First-principles data

## monoclinic Sc3GaAl2N6 (Cm, No. 8), uniaxial ε_[001] = +1.6%, ε⊥ = 0
PBEsol results
hole mass (harmonic mean over directions): 0.571 m_e
energy relative to the unstrained cell: 2.803 meV/atom
uniaxial stress, positive in tension: 4.868 GPa

## B2PAs (R3m)
GFN1-xTB (tight binding) results
hole mass (harmonic mean over directions): 0.216 m_e

## monoclinic Pb2ZnO2Cl2 (C2/m, No. 12)
TASK results
hole mass (harmonic mean over directions): 1.103 m_e

## Cd3Hg5O8 (P1), at 8 GPa
r²SCAN+D3(BJ) results
remark: doubtful
hole mass (harmonic mean over directions): 1.153 m_e

## tetragonal Li2MnGeSe4 (I-42m, No. 121)
PBEsol results
remark: doubtful
hole mass (harmonic mean over directions): 0.427 m_e

## rhombohedral Cd4STe3 (R3m, No. 160)
PBEsol results
remark: doubtful: the gap is so narrow that the bands may be inverted
hole mass (harmonic mean over directions): 0.104 m_e

## C2H6O6 (P21/c), at 6 GPa
rVV10 results
remark: doubtful
hole mass (harmonic mean over directions): 1.585 m_e

## orthorhombic C2Cl4N3P (Cmcm, No. 63), (001)-plane biaxial strain: +1%, cell clamped out of plane
r²SCAN+D3(BJ) results
hole mass (harmonic mean over directions): 1.984 m_e
energy relative to the unstrained cell: 0.365 meV/atom
mean in-plane stress, positive in tension: 0.293 GPa

## hexagonal AlB5N4P2 (P-6m2, No. 187)
MS-B86bl results
hole mass (harmonic mean over directions): 0.332 m_e

## 4H-GeC, under uniaxial strain of -4.5% in the [0001] direction
LDA results
hole mass (harmonic mean over directions): 0.407 m_e

## monoclinic C10H10Cl4N2Pt (C2/m, No. 12), at p = 3 GPa
LDA results
remark: doubtful
hole mass (harmonic mean over directions): 3.556 m_e

## orthorhombic Cu2TiSe2Te (Imm2, No. 44), (001) biaxial strain, ε = -1.5%
SCAN+rVV10 results
remark: doubtful
hole mass (harmonic mean over directions): 0.578 m_e

## β-PbO (Pbcm), at 2 GPa
v2-sregTM results
hole mass (harmonic mean over directions): 1.898 m_e

## cubic NaBaHgSb (F-43m, No. 216)
r2SCAN results
remark: doubtful
hole mass (harmonic mean over directions): 1.002 m_e

## rhombohedral Ag3NbS3Se (R3m, No. 160)
LDA results
hole mass (harmonic mean over directions): 0.627 m_e

## C20H10N2 (P-1), at 4 GPa
TASK results
hole mass (harmonic mean over directions): 2.041 m_e

## cubic Ba2PbUO6 (Fm-3m, No. 225)
optB86b-vdW results
hole mass (harmonic mean over directions): 1.767 m_e

## trigonal Ga7AlS8 (P3m1, No. 156)
vdW-DF2 results
hole mass (harmonic mean over directions): 0.441 m_e

## trigonal NaAlS2 (P-3m1, No. 164)
mTASK results
hole mass (harmonic mean over directions): 1.232 m_e

## monoclinic C4Cl6 (C2/m, No. 12)
r²SCAN+D3(BJ) results
hole mass (harmonic mean over directions): 2.171 m_e

## InAl3Se4 (P63mc)
TASK results
hole mass (harmonic mean over directions): 0.632 m_e
median energy of the optical transitions: 6.537 eV

## rhombohedral MgZn3S2Te2 (R3m, No. 160)
r2SCAN results
hole mass (harmonic mean over directions): 0.358 m_e

## cubic WO3, at p = 20 GPa
GLLB-SC results
remark: doubtful
hole mass (harmonic mean over directions): 3.247 m_e

## Rb2SrCaAsP (Pm)
r2SCAN results
hole mass (harmonic mean over directions): 1.118 m_e

## tetragonal CSe2 (P42/mnm, No. 136)
rVV10 results
remark: doubtful
hole mass (harmonic mean over directions): 0.949 m_e

## orthorhombic MgHg5S6 (C222, No. 21)
PBEsol+D3 results
remark: doubtful: the gap is so narrow that the bands may be inverted
hole mass (harmonic mean over directions): 0.128 m_e

## monoclinic C6H4BrNO (P21, No. 4), at p = 2 GPa
r²SCAN+D4 results
remark: doubtful
hole mass (harmonic mean over directions): 4.377 m_e

## trigonal FrKNaSb (P-3m1, No. 164)
r2SCAN results
hole mass (harmonic mean over directions): 0.868 m_e
shear modulus (Hill average): 7.46 GPa
Young's modulus (Hill average): 18.30 GPa
elastic constant C11: 27.77 GPa
elastic constant C12: 8.28 GPa

## rhombohedral BaIn2O4 (R-3m, No. 166)
vdW-DF2 results
remark: doubtful
hole mass (harmonic mean over directions): 2.872 m_e

## orthorhombic Ca2SnO4 (Pbam, No. 55), (010) biaxial strain, ε = -1.5%
PBEsol+D3(BJ) results
remark: doubtful
hole mass (harmonic mean over directions): 1.796 m_e

## monoclinic GeSi7 (Cm, No. 8), (010) biaxial strain, ε = -0.8%
GFN1-xTB (tight binding) results
hole mass (harmonic mean over directions): 0.293 m_e
energy relative to the unstrained cell: 1.509 meV/atom
mean in-plane stress, positive in tension: -1.359 GPa

## tetragonal CI4 (I-42m, No. 121)
LDA results
remark: doubtful: it relaxed to a cell whose proportions differ from the given one's by over 8%
hole mass (harmonic mean over directions): 0.668 m_e